| compound | symmetry | system | method | remark | result |
|---|---|---|---|---|---|
| GaN | - | Be_Ga–P_N center, charge 0, spin 1/2, about Cs symmetry, nucleus: Be with 3 N at 1.73 to 1.74 Å and 1 P at 2.25 Å, part of the defect, 2.25 Å from the atom with the most spin | DD-PBE0 on HSE06 geometries | - | isotropic part of the beryllium-9 hyperfine coupling tensor 3.55 MHz; ⁹Be anisotropic hyperfine parameter b (A∥ = a + 2b) -1.44 MHz; ⁹Be quadrupole coupling constant 1.53 MHz; Voronoi atomic spin population ρ 0.065 electrons |
| monoclinic Ga₂O₃ | - | Be_Ga–Fe_Ga center, charge -1, spin 5/2, on the Ga site with 4 O at a mean 1.84 Å and the Ga site with 6 O at a mean 2.00 Å, about C1 symmetry, nucleus: Be with 4 O at 1.65 to 1.81 Å, part of the defect, 3.17 Å from the atom with the most spin | DD-PBE0 on HSE06 geometries | - | isotropic part of the beryllium-9 hyperfine coupling tensor -0.28 MHz; ⁹Be anisotropic hyperfine parameter b (A∥ = a + 2b) -0.37 MHz; ⁹Be quadrupole coupling constant 0.36 MHz; Voronoi atomic spin population ρ 0.007 electrons |
| zinc-blende GaAs | F-43m | Be on Ga's site next to O on As's site, charge -1, spin 1/2, about Cs symmetry, nucleus: Be with 1 O at 1.62 Å and 3 As at 2.32 to 2.47 Å, part of the defect, 3.75 Å from the atom with the most spin | DD-PBE0 on HSE06 geometries | this charge is never the stable one | isotropic part of the beryllium-9 hyperfine coupling tensor 0.00 MHz; ⁹Be anisotropic hyperfine parameter b (A∥ = a + 2b) -0.24 MHz; ⁹Be quadrupole coupling constant -0.92 MHz; Voronoi atomic spin population ρ 0.011 electrons |
| wurtzite AlN | P63mc | Be on Al's site, charge 0, spin 1/2, about C3v symmetry, nucleus: Be with 3 N at 1.72 Å, part of the defect, 2.57 Å from the atom with the most spin | r2SCAN on HSE06 geometries | - | isotropic part of the beryllium-9 hyperfine coupling tensor 1.59 MHz; ⁹Be anisotropic hyperfine parameter b (A∥ = a + 2b) -0.51 MHz; ⁹Be quadrupole coupling constant 1.93 MHz; Voronoi atomic spin population ρ 0.004 electrons |
| 4H-SiC | P63mc | Be on Si's site next to N on C's site, 4H polytype, charge 0, spin 1/2, on the hexagonal site of C and the hexagonal site of Si, about Cs symmetry, nucleus: Be with 2 C at 1.81 to 1.82 Å and 1 N at 1.89 Å, part of the defect, 2.22 Å from the atom with the most spin | DD-PBE0 on HSE06 geometries | - | isotropic part of the beryllium-9 hyperfine coupling tensor 3.04 MHz; ⁹Be anisotropic hyperfine parameter b (A∥ = a + 2b) -1.53 MHz; Voronoi atomic spin population ρ 0.062 electrons |
| C | Fd-3m | Be on C's site next to interstitial C, charge -1, spin 1/2, about C1 symmetry, nucleus: Be with 5 C at 1.59 to 1.82 Å, part of the defect, 1.59 Å from the atom with the most spin | DD-PBE0 on HSE06 geometries | this charge is never the stable one | isotropic part of the beryllium-9 hyperfine coupling tensor 2.81 MHz; ⁹Be anisotropic hyperfine parameter b (A∥ = a + 2b) -0.94 MHz; ⁹Be quadrupole coupling constant 1.24 MHz; Voronoi atomic spin population ρ 0.011 electrons |